Simulation summary

With r2SCAN, we obtain for NiAs-type cobalt monoantimonide an energy by which FM order is favored over the best competing order of -13.8 meV per magnetic atom.

Calculations on SnFe6Rb6Si17O48 (space group P1) with r2SCAN+U yield an energy by which FM order is favored over the best competing order of -7 meV per magnetic atom.

With r2SCAN+U, we obtain for Y6CoV5O24 (space group F222) (remark: the magnetic order is undecided) an energy by which FM order is favored over the best competing order of 0.0 meV per magnetic atom.

With r2SCAN, we obtain for NbCo2Cs3N4 (space group P-1) an energy by which FM order is favored over the best competing order of -60 meV per magnetic atom.

Calculations on B2 CoHf with r2SCAN yield an energy by which FM order is favored over the best competing order of 34 meV per magnetic atom.

Calculations on KAg23YNi7F48 (space group P-1) with r2SCAN+U (remark: the magnetic order is undecided) yield an energy by which FM order is favored over the best competing order of -44 meV per magnetic atom.

With r2SCAN+U, we obtain for Sn3Ti4FeO16 (space group C2/m) an energy by which FM order is favored over the best competing order of -5 meV per magnetic atom.

Calculations on FeNi19O20 (space group C2/m) with r2SCAN+U yield an energy by which FM order is favored over the best competing order of -106 meV per magnetic atom.

Calculations on cerium monosilicide (CeSi) (space group I41/amd) with r2SCAN yield an energy by which FM order is favored over the best competing order of -17 meV per magnetic atom.

With r2SCAN+U, we obtain for InMn7Ag7GdF48 (space group P1) (remark: the magnetic order is undecided) an energy by which FM order is favored over the best competing order of -12 meV per magnetic atom.

With r2SCAN, we obtain for CeCa2LiSeS3 (space group Pnma) (remark: the magnetic order is undecided) an energy by which FM order is favored over the best competing order of 0.0 meV per magnetic atom.

Calculations on Gd8PbO13 (space group P21/m) with r2SCAN (remark: the magnetic order is undecided) yield an energy by which FM order is favored over the best competing order of -4 meV per magnetic atom.

Calculations on IrBa5O8 (space group P-1) with r2SCAN yield an energy by which FM order is favored over the best competing order of -12 meV per magnetic atom.

With r2SCAN, we obtain for GaSr10Ge5 (space group I422) an energy by which FM order is favored over the best competing order of 16 meV per magnetic atom.

With r2SCAN, we obtain for HgMnTeO6 (space group P312) an energy by which FM order is favored over the best competing order of -3.1 meV per magnetic atom.

Calculations on Ca7Mn8Si17O48 (space group P1) with r2SCAN+U (remark: the magnetic order is undecided) yield an energy by which FM order is favored over the best competing order of -7 meV per magnetic atom.

With r2SCAN, we obtain for V3Al3O8 (space group R-3m) (remark: the magnetic order is undecided) an energy by which FM order is favored over the best competing order of -197 meV per magnetic atom.

Calculations on ScCoSi (space group P4/nmm) with r2SCAN (remark: the magnetic order is undecided) yield an energy by which FM order is favored over the best competing order of 0.0 meV per magnetic atom.

Calculations on Ni16Fe7B6 (space group F-43m) with r2SCAN yield an energy by which FM order is favored over the best competing order of 42 meV per magnetic atom.

Calculations on VTi3O6 (space group R-3) with r2SCAN yield an energy by which FM order is favored over the best competing order of 27 meV per magnetic atom.

Calculations on BiFeO4 (space group P2/c) with r2SCAN+U yield an energy by which FM order is favored over the best competing order of -64 meV per magnetic atom.

With r2SCAN+U, we obtain for TiAl2NiO6 (space group R3) an energy by which FM order is favored over the best competing order of -1 meV per magnetic atom.

Calculations on Ba7Ir2O13 (space group P-1) with r2SCAN yield an energy by which FM order is favored over the best competing order of -24 meV per magnetic atom.

With r2SCAN, we obtain for Fe2ZrSi2 (space group I4/mmm) an energy by which FM order is favored over the best competing order of -14 meV per magnetic atom.

Calculations on Al3Pt17Fe10 (space group P2/m) with r2SCAN yield an energy by which FM order is favored over the best competing order of 39 meV per magnetic atom.

With HSE06, we obtain for Mn13PbSeS13 (space group R3) an energy by which FM order is favored over the best competing order of -59 meV per magnetic atom.

With r2SCAN+rVV10, we obtain for LiGe10MoTe8Se4 (space group P3m1) (remark: the magnetic order is undecided) an energy by which FM order is favored over the best competing order of -1 meV per magnetic atom.

With r2SCAN, we obtain for RhFe6NiSr8O24 (space group Pm-3m) an energy by which FM order is favored over the best competing order of 19 meV per magnetic atom.

With r2SCAN, we obtain for Ga2Pt4Ni (space group Ibam) (remark: the magnetic order is undecided) an energy by which FM order is favored over the best competing order of 1 meV per magnetic atom.

With r2SCAN, we obtain for gadolinium(III) oxide (Gd2O3) (space group R-3m) an energy by which FM order is favored over the best competing order of -4.7 meV per magnetic atom.

With r2SCAN+U+rVV10, we obtain for copper(II) metavanadate (CuV2O6) (space group P-1) an energy by which FM order is favored over the best competing order of -6.8 meV per magnetic atom.

With r2SCAN+U, we obtain for Sr2FeScO5 (space group Pmc21) an energy by which FM order is favored over the best competing order of -119 meV per magnetic atom.